harmonic transition-state theory on rev-vdW-DF2 run on reaction Ru(PhEt)* → Ru(cyclo[C(CH2CH2)CHCHCHCHCH])* + H* on Ru(10-15) precovered with 13.3 O per nm², 1.35 nm² cell, PhEt: ethylbenzene (remark: this method missed its lab check on clean surfaces' barriers; the layer rearranges into a higher form than its reference, and a lower one may exist; the surface itself rearranges; the search may have missed a lower arrangement of the layer) finished: log10 of the backward rate constant in s⁻¹ (300 °C, per site at unit coverages) = 3.8